a-In–Ga–Zn–O with cation ratio In:Ga:Zn = 1:3:2, O atom (bonded to 1 In, 1 Ga and 1 Zn at 1.83 to 2.06 Å), defect-free, melt-quenched sample 6 by LAK on r2SCAN geometries (remark: such values missed their lab check; a learned potential made the glass) -> NQCC C_Q for ¹⁷O 5.52 MHz
Ni(CH2CHCH2)2 adsorbed on Si-terminated NiSi2(111) precovered with 15.6 Si per nm², 1.15 nm² cell by optB88-vdW//rev-vdW-DF2 (remark: the same calculation in rev-vdW-DF2 missed its lab check on clean surfaces) -> adsorption energy, with more negative values meaning stronger binding -2.09 eV, adsorption energy difference from the bare surface (positive if weaker) 0.90 eV
cluster of 5 Re atoms on the bare monoclinic HfO$_2$($\bar{1}$11) surface, energetically best mounded or standing shape by r2SCAN+rVV10 -> minimum Re-Re interatomic distance in the cluster 2.24 Å, distance to the nearest surface O atom 1.94 Å, sum of the Bader charges of the cluster atoms 0.53 e, sum of the Hirshfeld spin moments of the cluster atoms 0.7 Bohr magnetons, binding energy of the cluster to the surface, relative to the free cluster in the same frozen geometry (positive if bound) 9.21 eV
4H-SiC, substitutional Sc impurity at the Si site neighboring an O interstitial defect, 4H, +1 charge state, spin-1, quasi-cubic (k) Si site, C1 point symmetry by hybrid DFT (HSE06) (remark: the ground state is unsure) -> spin population summed over all C atoms 1.68 electrons, spin population summed over all O atoms 0.09 electrons, spin population summed over all Sc atoms 0.15 electrons, spin population summed over all Si atoms 0.08 electrons
single Sn adatom on a MoSe$_2$ monolayer by HSE06//r2SCAN+rVV10 (remark: the same calculation in r2SCAN+rVV10 missed its lab check on barriers) -> adatom migration barrier for hopping in the most favorable direction 0.172 eV
Rh(EtCp)(chd) adsorbed on Rh(211) precovered with 11.2 H per nm², 1.78 nm² cell, chd: 1,3-cyclohexadiene by rev-vdW-DF2 (remark: this method missed its lab check on clean surfaces) -> adsorption energy, with more negative values meaning stronger binding -2.86 eV
NiSi [#62], As_Si–As_Si defect pair, MnP prototype, 96 atoms in the defect-free supercell by DFT (r2SCAN) (remark: not checked against measurements; only an order of magnitude, with no vibrational entropy) -> equilibrium log₁₀[c$_{pair}$/(c$_1$ c$_2$)] in dilute solution at 100 °C (c$_1$ and c$_2$ for unpaired atoms, all concentrations per host atom) 1.0, equilibrium log₁₀[c$_{pair}$/(c$_1$ c$_2$)] in dilute solution at 400 °C (c$_1$ and c$_2$ for unpaired atoms, all concentrations per host atom) 0.9
perovskite (SrTiO$_3$)_8 containing 3 Sr-site Nd and 3 Ti-site Al, stress-free P1 structure, one SQS configuration, axes of the pseudocubic cell with a ≤ b ≤ c by r2SCAN+rVV10 (remark: this method missed its lab check; the cell is polar, so this may be a frozen ferroelectric's response; omits the quantum motion that keeps real SrTiO3 non-polar) -> soft TO mode frequency for E ∥ a 126 cm-1, wavenumber of the soft transverse optical phonon polarised along b 109 cm-1, soft-mode frequency along the c axis 172 cm-1, proportion of the ionic dielectric response along a arising from the soft phonon 0.12, fractional soft-mode contribution to ε$_{ion}$ along b 0.33, Δε$_{soft}$/ε$_{ion}$ along c 0.13
silicon nitride wet-etch step in which H2O cleaves the Si-N bond of the model cluster Si(NH$_2$)$_2$(OH)-NHSiH$_3$ in aqueous solution, associative pathway in pure water, 6 extra explicit H2O by PBE0-D3(BJ)/SMD//B3LYP-D4 (remark: this method missed its lab check; the change with temperature is unreliable; ωB97M-V's Si-N barriers are far below those from measured etch rates) -> log₁₀(k$_{TST}$/s⁻¹) per bond (pure H₂O, 80 °C) 4.8, log₁₀(k$_{TST}$/s⁻¹) per bond (pure H₂O, 160 °C) 4.5
wurtzite AlN [P63mc], Y on Al's site next to a vacancy of N, charge 0, spin 1/2, about Cs symmetry, nucleus: N with 3 Al at 1.86 to 1.87 Å and 1 Y at 2.26 Å, 2.26 Å from the atom with the most spin by PBEsol on HSE06 geometries -> isotropic ¹⁴N hfcc -0.73 MHz, nitrogen-14 anisotropic hyperfine parameter (A∥ − a)/2 0.91 MHz, ¹⁴N quadrupole coupling constant e²qQ/h -0.74 MHz, N↑ − N↓ in the atom's Voronoi cell 0.024 electrons
SiO$_2$(101) (α-cristobalite, 4.9 single silanols/nm²), band of the Si-O stretch of OH bonded to Si (the lower in wavenumber of 2 such; one mode per cell) at the reacting site before the step O-Hf(C5H5)(NMe2)2* → O-HfH(C5H5)(NMe2)* + MeN=CH2 (earlier: HfCp(NMe2)3 binds at O-H and loses NMe2 as HNMe2), in-plane cell area of 1.6 nm² by rev-vdW-DF2 (remark: such values missed their lab check in r2SCAN+rVV10) -> harmonic wavenumber 876 cm-1
a free-standing (111) film of 6 cation layers cut from polar orthorhombic (Pca21) ZrO2, polar axis c, 1×2 cell, with 2 × (OH⁻ added on the positive face and H⁺ added on the negative face), doped with 1 Si for Zr per 92 Å² cell, dopants in the outermost cation layer at the polarization's positive face by r2SCAN+rVV10 (remark: not checked against measurements; includes a lasting rearrangement of the host) -> energy of solution of silicon from α-cristobalite, releasing monoclinic ZrO$_2$ 0.424 eV per Si
amorphous InGaO_x (In/Ga = 1/1), H atom (neighbours In at 1.76 Å (which has 5 O); nearest O at 2.65 and 2.67 Å) at interstitial H (charge -1; as H on metal; nearest metals In at 1.8 Å, Ga at 2.9 Å, Ga at 3.0 Å, Ga at 3.2 Å and Ga at 3.3 Å) by LAK on r2SCAN geometries (remark: such values missed their lab check, which had only other elements; a learned potential made the glass; usually not the lowest form at this charge) -> C_Q(²H) 0.057 MHz, quadrupole asymmetry parameter η 0.12
amorphous In-Ga-Zn oxide (In:Ga:Zn = 3:1:1), O atom (neighbours Ga at 1.93 Å (which has 5 O), In at 2.07 Å (6 O), In at 2.19 Å (6 O)), defect-free, quenched sample 7, 1 eV broadening, energy scale calibrated to ZnO's measured peak by r2SCAN with half a core hole (remark: not checked against measurements; a learned potential made the glass) -> peak absorption cross section at the oxygen K edge (1st peak out of 3) 0.98 Mb, O K-edge XANES peak height (absolute cross section, 2nd of 3 peaks) 0.87 Mb, O K-edge XANES peak cross-section (peak 3 of 3) 0.73 Mb
aqueous cleavage of the Si-O bond of Si(CH3)2-O in the ring Si(CH3)2O(SiH2O)3 (a cluster model of a low-k organosilicate) by water, model with 3 extra explicit waters, reacting directly in pure water without forming an adduct by ωB97M-V/SMD//B3LYP-D4 (remark: this method missed its lab check) -> electronic energy of the reactant complex relative to the isolated reactants -33.3 kJ mol⁻¹, electronic energy of the transition state relative to the separated reactants (Si-O forms, Si-O breaks and 4 H transfers) 77.2 kJ/mol, relative electronic energy of the product complex (separated reactants set to zero) -22.3 kJ mol⁻¹
Ta [#136], bound vacancy–helium pair, minimum-energy site among the crystallographically distinct Ta positions by PBEsol on rescaled r2SCAN geometries (remark: not checked against measurements) -> log₁₀ c$_v$ for 50% He trapping at 100 °C (c$_v$ in vacancies per host atom) -19.6, log₁₀ c$_v$ for 50% He trapping at 400 °C (c$_v$ in vacancies per host atom) -11.0, log₁₀ c$_v$ for 50% He trapping at 800 °C (c$_v$ in vacancies per host atom) -7.1